With GLLB-SC, we obtain for ordered Si$_{0.5}$Ge$_{0.5}$ (space group I2$_{1}$2$_{1}$2$_{1}$, orthorhombic) a calculated minimum direct band gap of 1.008 eV. With LDA, we obtain for BaSrPb$_{2}$O$_{6}$ (space group P4mm, tetragonal) a formation enthalpy of -2.03 eV per atom. Calculations on Al$_{6}$C$_{3}$As$_{2}$ (space group R$\bar{3}$m, rhombohedral) with PBE yield an atomic volume of 15.3 Å³/atom. With HSE06@PBE, we obtain for LaYAl2O6 (space group R32) (+1.8% shear strain between [1-100] and [0001]) a calculated minimum direct band gap of 6.042 eV. Calculations on Ba$_{2}$PbTiO$_{6}$ (space group Pmm2, orthorhombic) (-1.2% uniaxial strain along [100]) with r2SCAN yield an electron effective mass m* of 0.28 mₑ. With r²SCAN+rVV10, we obtain for Ru$_{3}$Co$_{2}$Al$_{5}$ (space group P2/m, monoclinic) an electronic density of states near the Fermi level (within about 0.2 eV) of 0.572 states/eV per atom. Calculations on Mg$_{2}$TiSiO$_{6}$ (space group Cm, monoclinic) (on the lattice of Mg2SiGeO6) with r2SCAN yield a hole effective mass m$_{h}$* harmonically averaged over directions of 3.747 mₑ. With PBEsol, we obtain for ordered PbTe$_{0.75}$Se$_{0.25}$ (space group R3m, rhombohedral) a mass density of 8.213 g/cm3, an average nearest-neighbor distance of 3.067 Å, a cell parameter a of 9.022 Å, a cell length c of 11.10 Å and an average of the 6 shortest interatomic distances from the Pb site of 3.199 Å. With PBEsol, we obtain for Ag$_{2}$GaAlS$_{4}$ (space group Fmm2, orthorhombic) a mass density of 4.400 g/cm3 and an average nearest-neighbor distance of 2.335 Å. Calculations on BaCaNb2O6 (space group P4/mmm) (+0.75% biaxial strain in the (110) plane) with PBEsol yield an electronic density of states near the Fermi level (within about 0.2 eV) of 0.251 states/eV per atom, a strain energy E$_{s}$ of 1.170 meV atom⁻¹ and an average in-plane stress (tensile positive) of 2.145 GPa. Calculations on LaTiAl$_{2}$O$_{6}$ (space group R32, rhombohedral) with r2SCAN yield an electronic density of states near the Fermi level (within about 0.2 eV) of 0.271 states/eV per atom, a DOS spin polarization near E$_{F}$ of 100 % and a maximum site-projected spin moment of 0.768 μ_B. With PBEsol+D3(BJ), we obtain for Ge$_{2}$ZnO$_{3}$ (space group C2/m, monoclinic) a calculated E$_{g}$ of 1.88 eV.